Calculated properties

Crystal; Case; Theory; Remark; Vertical charge transition level above the VBM of amorphous HfO₂ (charge +1 → 0) [eV]; Relaxation energy after the vertical transition from charge +1 to 0 [eV]; Vertical charge transition level above the VBM of amorphous HfO₂ (charge 0 → +1) [eV]; Relaxation energy after the vertical transition from charge 0 to +1 [eV]; Total mass-weighted displacement, +1/0 [amu^½ Å]
substitutional tantalum (Ta_Hf) near the interface in an amorphous HfO₂-on-SiO₂ stack, both layers amorphous; 0.1 Å into the amorphous HfO2 from interface 2, at a site bonded to 7 O; HSE; "one site in one model; a metastable level; includes a wider rearrangement of the stack; this method missed its lab check; includes rebonding"; 5.65; 1.28; 3.01; 1.36; 7.6